Computed values

| crystal | case | method | remark | result |
|---|---|---|---|---|
| *COOH → *CO2 + *H on Mo3Si(110) (Si-terminated) | - | optB88-vdW//rev-vdW-DF2 | not checked against measurements | reaction energy with each species adsorbed separately 0.09 eV |
| amorphous SiO2 with 4.1 OH per 100 Å² of surface | reaction [C5H13O2Si]* + Ru(PhEt)(Et-chd) → [C5H13O2Si]Ru(PhEt)* + Et-chd (Ru(PhEt)(Et-chd) = (1-ethyl-1,4-cyclohexadiene)(ethylbenzene)ruthenium) at a full inhibitor layer of trimethoxy(propyl)silane (bound by Si(nPr)(OMe)3 + H* → SiC5H13O2* + CH4O; 2.8 per nm²), less one molecule per cell,, 1.45 nm² cell | rev-vdW-DF2//r2SCAN+rVV10 | not checked against measurements; one patch of a glass that a learned potential made; the separated products may be too high; the slab has a lower form | ΔE, separated reactants → separated products 2.36 eV |